Simulation summary

ScTi4Ir5 [P4/mmm]
functional: PET-OMAD-S (machine-learned potential)
mean atomic volume: 14.9 Å³/atom

rhombohedral cadmium mercury zinc sulfide Cd3HgZnS5 [R3m, rhombohedral], (11-20) slab, 8.1-Å-thick slab
functional: r²SCAN
ionization potential: 6.16 eV

2H-MoS2 [P6_3/mmc, hexagonal]
functional: vdW-DF-cx
theoretical width of the largest electronic gap close to EF: 0.861 eV
theoretical HOMO-LUMO gap: 0.861 eV

Y4Se3S [Pm-3m], neutral S-on-Se antisite, 32-atom cell, from the pure elements
functional: HSE06
remark: doubtful: it includes the strain energy of another functional's geometry
E_form: -0.47 eV

rhombohedral Pt-Ag-Cu-Al compound PtAgCu5Al [R3m, rhombohedral], (11-20) slab, 4.2-Å-thick slab
functional: HSE06
remark: doubtful: it includes the strain energy of another functional's geometry
specific surface energy: 1.22 J/m²

RbMgSb [P4/nmm], (100) surface, 17.0 Å film
functional: r²SCAN
ionization potential: 3.54 eV

rhombohedral vanadium palladium carbide V2Pd2C [R-3m, rhombohedral], (10-11) slab, 7.3-Å-thick slab
functional: HSE06
remark: doubtful: it includes the strain energy of another functional's geometry
specific surface energy: 1.94 J/m²

FeCo2Ni2 [R-3m], (0001) surface, 10.1 Å film
functional: r²SCAN
theoretical band gap: 0.00 eV

orthorhombic Ti-Rh compound TiRh2 [Cmmm, orthorhombic]
functional: r2SCAN+SOC
remark: doubtful: it includes the strain energy of another functional's geometry
E_f: -0.76 eV atom⁻¹

trigonal rubidium silver cobalt chloride Rb2AgCoCl6 [P-3m1, trigonal]
functional: HSE06
cell length a: 7.037 Å
lattice parameter c: 6.728 Å
ρ_calc: 3.167 g/cm^3
average nearest-neighbor distance: 2.541 Å
shortest interatomic distance: 2.268 Å

orthorhombic silver palladium indium antimonide Ag4Pd2InSb [Immm, orthorhombic]
functional: PET-OMAD-S (machine-learned potential)
remark: doubtful: the cell and its end members may not have kept one structure
mixing energy relative to Ag6InSb and Pd6InSb in the I4/mmm structure: -38.55 meV/atom

monoclinic Mo5S3Se7 [Cm, monoclinic], isolated sheet, 1-layer
functional: HISS+SOC
theoretical band gap: 1.90 eV

Lu-Ni-In compound Lu2Ni2In, (100) slab, ~7 Å thick, outermost Lu replaced by La
functional: HSE06
N(E) within ~0.2 eV of EF: 0.425 states/eV per atom

cubic europium ruthenium hydride Eu2RuH6 [Fm-3m, cubic]
functional: PBEsol+SOC
net spin moment: 1.54 μB per atom

trigonal Ba3SSe2 [P-3m1, trigonal]
functional: HSE06
theoretical width of the largest electronic gap close to EF: 2.914 eV
theoretical HOMO-LUMO gap: 2.914 eV

hexagonal Co [P6/mmm, hexagonal], (0001) slab, 11.2-Å-thick slab
functional: PBEsol+DMFT
largest long-lived d-shell local moment in the paramagnetic state: 1.110 Bohr magnetons
largest unscreened (instantaneous) d-shell local moment: 1.699 Bohr magnetons
quasiparticle mass renormalization: 2.501